Simulation summary

At the PET-OMat-S (machine-learned potential) level, BeCdSe2 (space group I-42d, no. 122) shows an atomic volume of 22.7 Å³/atom. At the N12 level, tin incorporated on the aluminum sublattice in Cu2AlBS4 (space group I-4, no. 82) (1 in 4) shows a substitution energy of 2.78 eV. At the SOGGA level, the IrAu2Zn5(100) surface (space group I4/mmm, no. 139) (4.0 Å film) (remark: doubtful: the cells may differ in a second way, such as a distortion that only some of them made, so their differences needn't come from the stated change) shows an electron work function of 4.36 eV. According to PBEsol, SrNbNO2 (space group I4cm, no. 108) has a bulk elastic modulus of 133 GPa.